crystal; space group; functional; remark; result
ScHfGa2; Amm2, orthorhombic; r2SCAN meta-GGA; -; "reflectivity for light of wavelength 450 nm 34 %; reflectivity for light of wavelength 550 nm 46 %; reflectivity for light of wavelength 633 nm 47 %; reflectivity for light of wavelength 650 nm 48 %"
Na3Ca3AlSb4; P6_3mc, hexagonal; r²SCAN+rVV10; -; "average Bader volume per Na atom 11.1 Å3; average Bader volume per Ca atom 16.0 Å3; average Bader volume per Al atom 9.4 Å3; average Bader volume per Sb atom 58.3 Å3"
CaAgZn10; Pmmm; r2SCAN meta-GGA; -; "abs. cross section per particle volume (small sphere in water, 400–700 nm) 12 μm²/μm³; abs. cross section per particle volume (small sphere in water, 700–1350 nm) 3.5 μm²/μm³"
CaRhCuGe2; I-4m2, tetragonal; r2SCAN meta-GGA; -; "magnitude of the Ge quadrupole coupling constant 27.6 MHz; highest Ge NQR frequency 4.21 MHz"
Gd2GeWO8; I-4, tetragonal; r²SCAN shifted to the HSE06 gap; -; "threshold energy for direct absorption of 1 per micrometer 4.82 eV; calculated blueshift of the absorption onset from the bandgap 0.23 eV; threshold energy for direct absorption of 10 per micrometer 4.89 eV; α_dir(589 nm) 0.00 per μm; ideal solar cell efficiency for a 0.5 μm thick absorber with direct absorption only 0.0 %"
LiCa2Si3; Pnnm, orthorhombic; r2SCAN meta-GGA; -; "elastic shear modulus 39.1 GPa; modulus of elasticity in tension 94.0 GPa; ν 0.20; density ρ 2.21 g/cm^3; bulk modulus B 51.9 GPa; universal anisotropy index A^U 0.12"
CrMn; Pm-3m, cubic; r2SCAN meta-GGA; metallic, and in good metals electrons carry most of the heat; "B/G 1.38; longitudinal sound velocity 5.12 km s⁻¹; transverse sound velocity 3.11 km s⁻¹; average sound velocity 3.43 km s⁻¹; Debye temperature 423 K; minimum lattice contribution to the thermal conductivity 1.1 W/(m K)"
Cs2SBr4; I4/mmm; r²SCAN+rVV10; -; "n-type DOS effective mass 3.8 m₀; conduction band effective density of states Nc at 300 K 1.8e+20 cm^-3; energy difference between the first and second conduction bands 0.70 eV; mh* 14 m₀; m*_DOS,h 16 m₀; Nv at 300 K 1.5e+21 cm^-3"
La2Y3ScTe6; C2/m, monoclinic; r²SCAN+rVV10; -; "abs. cross section per particle volume (small sphere in water, 400–700 nm) 22 μm²/μm³; abs. cross section per particle volume (small sphere in water, 700–1350 nm) 20 μm²/μm³"
Cr3Ni12Cu; P4/mmm, tetragonal; r2SCAN meta-GGA; -; calculated bandgap 0.00 eV
Ga4BiAs3; Amm2, orthorhombic; r²SCAN+rVV10; -; density of states at the Fermi energy 0.010 per eV per atom
YCo5P3; Pnma, orthorhombic; r2SCAN meta-GGA; -; "average Bader volume per Y atom 12.9 Å3; average Bader volume per Co atom 10.6 Å3; average Bader volume per P atom 14.2 Å3"
RaCaBr4; P2/c, monoclinic; r²SCAN + spin-orbit coupling; -; "valence-band spin-splitting energy 0.00 meV; linear-in-k valence-band spin-splitting parameter 0.00 eV Å; magnitude of the conduction-band spin splitting 0.00 meV; SOC-induced spin-splitting parameter α (conduction band) 0.00 eV Å"
BaAu2Al2; I4/mmm; r2SCAN meta-GGA; -; "ε″ (interband, 3 eV) 9.6; ε″ (interband, 5 eV) 5.1"
CaAgZnAl; F-43m, cubic; r2SCAN meta-GGA; -; "average Bader charge of Ca 1.30 e; average Bader charge of Ag -0.92 e; average Bader charge of Zn -0.59 e; average Bader charge of Al 0.22 e"
BaNiUS4; P-1, triclinic; r2SCAN meta-GGA; -; ΔHf -1.60 eV atom⁻¹
La2ScPt4Si3; P-4m2; r2SCAN meta-GGA; -; ρλ along the worst axis 30.5 ×10⁻¹⁶ Ω m²
V2Co3Si; P6_3/mmc, hexagonal; r2SCAN meta-GGA; -; "ε1 at 633 nm 5.2; imaginary dielectric function ε2(633 nm) 29"
ordered In0.2Al0.8Sb; Imm2, orthorhombic; r²SCAN+rVV10; -; "hole eff. mass (a direction) 0.14 m₀; effective mass of holes in the c direction 0.48 m₀; b-axis hole mass mh,b 6.5 m₀"
RhIr3ZnB3; Pmmm, orthorhombic; r2SCAN meta-GGA; -; "plasma energy 5.12 eV; Fermi-surface rms average of vF 6.27 ×10⁵ m/s; resistivity–mean free path product (ρλ) 12.6 ×10⁻¹⁶ Ω m²; minimum plasma frequency 3.64 eV; maximum plasma frequency 6.04 eV; resistivity–mean free path product along the best axis 9.08 ×10⁻¹⁶ Ω m²"
Zr2VAl; P4/mmm; r2SCAN meta-GGA; -; "Zr 4d orbital occupancy per atom 3.2; band center ε_4d − EF of occupied Zr states -1.83 eV; V 3d orbital occupancy per atom 3.8; band center ε_3d − EF of occupied V states -1.55 eV; Al 3p orbital occupancy per atom 2.4; band center ε_3p − EF of occupied Al states -2.46 eV"
YAgTeS; R-3m, rhombohedral; r²SCAN+rVV10; -; "in-plane (ab) hole effective mass 0.73 m₀; effective mass of holes in the c direction 4.4 m₀"
LaNi4B; P6/mmm, hexagonal; r2SCAN meta-GGA; -; calculated bandgap 0.00 eV
Ga2Se2S; Cc, monoclinic; r²SCAN + spin-orbit coupling; -; Eg (r2SCAN+SOC) 1.62 eV